We ran RPBE on N at the asymmetric 35.4° grain boundary (1 -4 1)/(-11 -4 5) (Σ27) in L12 Al3Sc (lowest arrangement found, 1.88 solute atoms per nm²) (remark: not checked against measurements; the solute changed the boundary's structure; a lower structure may exist) and found that its average segregation energy per impurity atom with respect to its preferred site in bulk Al₃Sc (negative = favourable) is -1.18 eV.